[r2SCAN+rVV10] amorphous phase of LaAlO3, reaction La-O + H2O → La-OH + H-O of one molecule with one La-O bond, at one 2.5 Å bond picked as typical, with the attacked La bonded to 8 O, and the leaving O to 1 Al and 3 La at angles of 92°, 98° and 104° to the bond, in the product (remark: a learned potential made the glass; other bonds change too; the attacked bond doesn't fully break): Bader atomic charge Q of the attacked lanthanum centre = 2.14 e, leaving O Bader charge = -1.46 e, net Bader charge on the reacting molecule's O = -1.37 e, partial charge (Bader) on the transferred H = 0.61 e
[r2SCAN+rVV10] amorphous phase of La2Si2O7, reaction La-O + HF → La-F + H-O of one molecule with one La-O bond, at one 2.46 Å bond picked as typical, with the attacked La bonded to 6 O, and the leaving O to 1 Si and 2 La at angles of 120° and 132° to the bond, before the molecule comes (remark: a learned potential made the glass): Bader atomic charge Q of the attacked lanthanum centre = 2.26 e, leaving O Bader charge = -1.54 e